{"formula": "CoNiB2", "sg": "Amm2", "xc": "PET-OMat-S (machine-learned potential)", "remark": "without LO-TO splitting", "top optical phonon [cm-1]": 723}
{"formula": "CoCu", "sg": "P-3m1", "xc": "MEAM (force field)", "remark": "without LO-TO splitting", "top optical phonon [cm-1]": 260}
{"formula": "Ga3Al2P4As", "sg": "Imm2", "xc": "SevenNet-l3i5 (machine-learned potential)", "remark": "without LO-TO splitting", "top optical phonon [cm-1]": 399}
{"formula": "ScTaC2", "sg": "R-3m", "xc": "GGA-PBE", "remark": "without LO-TO splitting", "top optical phonon [cm-1]": 704}
{"formula": "Li2TaNbO6", "sg": "R-3", "xc": "SevenNet-0 (machine-learned potential)", "remark": "without LO-TO splitting", "top optical phonon [cm-1]": 859}
{"formula": "In4AlAs2Sb3", "sg": "Cm", "xc": "GGA-PBEsol", "remark": "without LO-TO splitting", "top optical phonon [cm-1]": 330}
{"formula": "CuZnAsBr", "sg": "R3m", "xc": "PBE+D3(BJ)", "remark": "without LO-TO splitting", "top optical phonon [cm-1]": 263}
{"formula": "Pd2Ni3", "sg": "C2/m", "xc": "PET-OMat-S (machine-learned potential)", "remark": "without LO-TO splitting", "top optical phonon [cm-1]": 248}
{"formula": "Mg4ZnO5", "sg": "Immm", "xc": "GGA-PBEsol", "remark": "without LO-TO splitting", "top optical phonon [cm-1]": 609}
{"formula": "Ti3Co2NiSi3", "sg": "Amm2", "xc": "PET-OMat-S (machine-learned potential)", "remark": "without LO-TO splitting", "top optical phonon [cm-1]": 425}
{"formula": "Ta2VSi6", "sg": "C222", "xc": "PET-MAD-S 1.6 (machine-learned potential)", "remark": "without LO-TO splitting", "top optical phonon [cm-1]": 424}
{"formula": "CuInSeS", "sg": "Cc", "xc": "PET-OMat-S (machine-learned potential)", "remark": "without LO-TO splitting", "top optical phonon [cm-1]": 285}